{"compound": "ordered AlP₀.₆As₀.₄", "space_group": "#44", "method": "GFN1-xTB (tight binding)", "wavenumber of the lowest-lying optical phonon at the Brillouin zone centre (negative if imaginary) [cm-1]": 67.59}
{"compound": "B3N2P", "space_group": "I-4m2", "method": "PET-MAD-S 1.6 (machine-learned potential)", "wavenumber of the lowest-lying optical phonon at the Brillouin zone centre (negative if imaginary) [cm-1]": 377.5, "directionally averaged lattice thermal conductivity κL at 300 K [W/(m K)]": 165.0, "lattice thermal conductivity κ⊥ (normal to c) at 300 K [W/(m K)]": 192.6, "average lattice thermal conductivity of the isotopically pure crystal at 300 K [W/(m K)]": 180.3}